Calculations on an O atom (bonded to 1 In and 3 Zn; 2.89 Å from the defect) at interstitial H (charge -1; as a hydroxyl; nearest metals Ga at 2.4 Å, In at 2.5 Å, Zn at 2.6 Å, In at 2.7 Å and Zn at 2.7 Å) in a-InGaZnO4 (cooling rate 270 K/ps) with LAK on r2SCAN geometries (remark: such values missed their lab check; a learned potential made the glass; it may ionize in a larger cell; metals trap two of the electrons, and in HSE06 such forms are almost never as stable as charge +1; includes a lasting rearrangement of the glass) yield a C_Q(¹⁷O) of 2.00 MHz.